Formula  Space group  System  Method  Remark  Result
the gas-phase abstraction Ru(EtCp)2 + CH3 → Ru(cyclo[C(CH2CH2)CHCHCHCH])(EtCp) + CH4  -  -  transition-state theory with Eckart tunneling on r2SCAN-D4//ωB97X-D3(BJ)  not checked against measurements  common logarithm of the high-pressure limiting rate coefficient in cm³ molecule⁻¹ s⁻¹ at 100 °C -18.0; common logarithm of the high-pressure limiting rate coefficient in cm³ molecule⁻¹ s⁻¹ at 200 °C -17.2; common logarithm of the high-pressure limiting rate coefficient in cm³ molecule⁻¹ s⁻¹ at 300 °C -16.5; common logarithm of the high-pressure limiting rate coefficient in cm³ molecule⁻¹ s⁻¹ at 400 °C -15.9
Lu₃Cu₃Ga₈  Immm  r2SCAN-relaxed structure, a < b < c  GGA-PBEsol  -  ballistic-limit conductance per cross-sectional area, current crossing the (111) plane 0.324 ×10¹⁵ S/m²
gaseous FeMe  -  name: methyliron  ωB97M-V//ωB97X-D3(BJ)  -  weight of Fe-centered 4s orbitals in the relaxed anion's excess-electron orbital 53 %; weight of C-centered 2p orbitals in the relaxed anion's excess-electron orbital 15 %; weight of C-centered 2s orbitals in the relaxed anion's excess-electron orbital 5 %; share of the attached electron's orbital in the relaxed anion not accounted for by the isolated atoms' occupied shells 24 %; rms radius of the added electron's orbital at the anion equilibrium geometry 2.5 angstrom
cleavage of the Ti–O bond by aqueous OH⁻ in the Ti(OH)₂F-OTi(OH)₃ cluster model of TiO₂  -  3 extra explicit H2O, [etchant] = 1 M, hydrolysis pathway  ωB97M-V/C-PCM//B3LYP-D4  this method missed its lab check; the metal has fewer neighbors than in many solids, so may react far more easily than its film; the metal may hold too few waters; ωB97M-V's barriers on metals are below measured ones; forms with a further bridge, which can be much lower, were left out  overall free-energy barrier ΔG‡ (25 °C, largest climb from the reactants or any earlier minimum) 40.4 kJ/mol; log10 of the per-bond transition state theory rate in s⁻¹ at 25 °C in 1 M etchant 5.7
single Ti atom on unsupported 1H-phase WS₂ monolayer with a W vacancy and three of the S atoms bonded to it also missing, cut from the upper face  -  in its adsorbed configuration, reached from the upper face  r2SCAN+rVV10  -  Bader charge on the Ti atom 1.47 e; Hirshfeld magnetic moment of Ti 0.00 μB; total magnetic moment 0 μB; shortest Ti-S distance 2.31 angstrom; shortest Ti-W distance 2.83 angstrom
Si(001)-(2×1):Cl  -  neutral N atom on Si's site, 2.36 nm² supercell  r2SCAN+rVV10  this method missed its lab check  segregation energy from the ninth atomic layer to the top atomic layer, with that site's Cl gone to the gas as ½ Cl2 (negative if favourable) 0.24 eV
cubic SrTiO₃  -  lanthanum-on-strontium substitution, at the chemical-potential limit giving the lowest formation energy, Δμ(La) = -3.52 eV, Δμ(Sr) = -2.71 eV (elemental references)  r2SCAN with HSE06 band edges  not checked against measurements  defect formation energy ΔHD,q (q = +1, EF = EV) -3.39 eV; defect formation energy at mid-gap -1.72 eV
a vacancy of S beside a vacancy of S across the layer in free-standing monolayer 1T-PtS2  -  -  r2SCAN+rVV10  -  equilibrium charge state at midgap 0.00 e
gadolinium-doped Al₀.₆₇Sc₀.₃₃N, hexagonal BN-like polymorph with planarity enforced, 16.7% cation-site doping  -  stress-free, Al₂₄Sc₁₆Gd₈N₄₈ SQS supercell, one configuration  HSE06 on r2SCAN+rVV10 geometries  not checked against measurements  total energy difference with respect to the wurtzite phase 109.8 meV per formula unit
ZrO2  Pca21  Cr on Zr's site, in the growth that favours it most, with chemical potentials relative to the elements of -4.49 eV for Cr and -8.99 eV for Zr  r2SCAN with HSE06 band edges  not checked against measurements  defect formation energy ΔHD,q (q = +2, EF = EV) -1.09 eV; defect formation energy ΔHD,q (q = +1, EF = EV) -0.13 eV; defect formation energy ΔHD,q (q = 0, EF = EV) 1.39 eV; defect formation energy ΔHD,q (q = -1, EF = EV) 3.47 eV; defect formation energy ΔHD,q (q = -2, EF = EV) 7.91 eV; defect formation energy at mid-gap 0.72 eV
α-quartz SiO₂  P3₂21  defect pair of a carbon-on-silicon substitution and a tin-on-silicon substitution, charge 0, atom: Sn with 4 O at 1.92 to 1.95 Å, part of the defect  HSE06 ΔSCF on r2SCAN geometries  such values missed their lab check, which had only other elements  Sn 3d core-level binding energy shift relative to substitutional Sn on the Si site in charge state 0 0.17 eV
chlorine-covered silicon (110) surface  -  reaction SiCl2(g) + Cl* → SiCl3* (insertion in a surface bond) at a surface Si atom, 1.25 nm² supercell  transition-state theory on rev-vdW-DF2//r2SCAN+rVV10  not checked against measurements; includes the strain of a crowded layer  log10 of the rate coefficient in s⁻¹ for crossing the barrier out of the adsorbed state at 800 °C 5.6
free pair of neutral neon and sulfur atoms  -  zero of energy at infinitely separated atoms, lowest electronic state obtained  scalar-relativistic PBE0  not checked against measurements  pair interaction energy at an interatomic distance of 2.4 Å 0.276 eV; pair interaction energy at an interatomic distance of 2.6 Å 0.124 eV; pair interaction energy at an interatomic distance of 2.8 Å 0.052 eV
zinc-blende GaP  F-43m  interstitial Ti, in the growth that favours it most, with chemical potentials relative to the elements of -1.6 eV for Ti  r2SCAN with HSE06 band edges  a lower state may be missing; not checked against measurements  defect formation energy ΔHD,q (q = +2, EF = EV) 1.66 eV; defect formation energy ΔHD,q (q = +1, EF = EV) 2.26 eV; defect formation energy ΔHD,q (q = 0, EF = EV) 4.19 eV; defect formation energy ΔHD,q (q = -1, EF = EV) 6.42 eV; defect formation energy at mid-gap 3.39 eV
the gas-phase dissociation SiHI⁺ → SiI + H⁺  -  -  ωB97M-V//ωB97X-D3(BJ)  not checked against measurements  fragmentation energy at 0 K 7.74 eV
the gas-phase dissociative ionization e⁻ + HfH(iPr)3 → Hf(iPr)3 + H⁺ + 2 e⁻  -  -  B2GP-PLYP-D3(BJ)//ωB97X-D3(BJ)  not checked against measurements  0 K thermochemical threshold energy 17.11 eV